Computed values

AlBN2 (Pc), +1.5% uniaxial strain along [001] / r²SCAN+rVV10 / longest distance from Al to its first shell of neighbours: 1.946 Å / mean transverse strain: -0.354 %
cubic PdCu4Sb (F-43m, no. 216), at 12 GPa / r²SCAN+rVV10 / density of states within about 0.2 eV of the Fermi level: 0.362 states/eV per atom